Computed values

At the PBEsol ΔSCF on r2SCAN+rVV10 geometries level, a Sb atom (in C4H10O2Sb; bonded to 2 O, and to Si of the surface) of the adsorbed product of the step Si-H* + Sb(OEt)3 → Si-Sb(OEt)2* + EtOH on H–Si(100)(2×1) with one Si–H bond per dimer atom (coverage 0.85 per nm²) (remark: not checked against measurements; the product may have lower forms; less sure, as electrons probably drifted into a level that the hole pulls down) shows a core-level Sb 3d5/2 binding-energy shift (relative to Sb bonded to 3 O in gaseous Sb(OEt)3) of -1.96 eV.